Crystal; Symmetry; expt.; Functional; Remark; Energy of formation [eV/atom]
NaP2SbSe6; C2; -; PBEsol+D3; doubtful: it includes the strain energy of another functional's geometry; -0.30
ordered Ba₀.₅Sr₀.₅TiO₃; Imm2; -; DFT (PBEsol); -; -3.27
ordered In₀.₅Ga₁.₅O₃; R3; -; SevenNet-0 (machine-learned potential); -; -1.76
AsB₂In₂P₃; Pmm2; -; SCAN; doubtful: it includes the strain energy of another functional's geometry; 0.03
eta-AuSn₄; Ccce; AuSn4 (phase not stated): formation enthalpy -9.25 kcal/mol (298.15 K); LAK; doubtful: it includes the strain energy of another functional's geometry; 0.23
CrN₃Ti₂; Immm; -; SevenNet-l3i5 (machine-learned potential); -; -1.29
CsPbBr3; Amm2; -; PET-OMAD-S (machine-learned potential); -; -1.41
C₂SiTa; P3m1; -; PET-OMat-S (machine-learned potential); -; 0.02
Co₂PtRu₂Si₁₀; R3m; -; r2SCAN meta-GGA; -; -0.37
Co₃Ni₂Ru₃; Pmm2; -; PET-OMat-S (machine-learned potential); -; 0.13
PbSiCl6; P312; -; r2SCAN meta-GGA; doubtful: it includes the strain energy of another functional's geometry; -1.21
Ba₃O₉Ru₂Zr; P3̄m1; -; DFT (PBEsol); doubtful: it includes the strain energy of another functional's geometry; -2.39